Task: estimate the DFT (r2SCAN) result for a silicon dangling-bond site (two N and one O back-bonds) occupied by As, near the interface of a Si<sub>4</sub>O<sub>5</sub>N<sub>2</sub> layer on Si(001) (1.9 Å deep in a-Si<sub>4</sub>O<sub>5</sub>N<sub>2</sub>, measured from interface 1) (remark: one site in one model; one charge is only metastable; the same calculation in HSE06 missed its lab check).
Answer: trap energy E<sub>T</sub> − E<sub>V</sub> for the 0/-1 transition, referenced to the Si valence band 1.71 eV

Q: What does RPBE-D3(0) on r2SCAN+rVV10 geometries give for one O2 molecule on free-standing monolayer h-BN with a 13-atom hole (the three rings about one B) whose 9 rim atoms each carry one H (in its physisorption well)?
A: The total spin magnetic moment is 2 μ_B.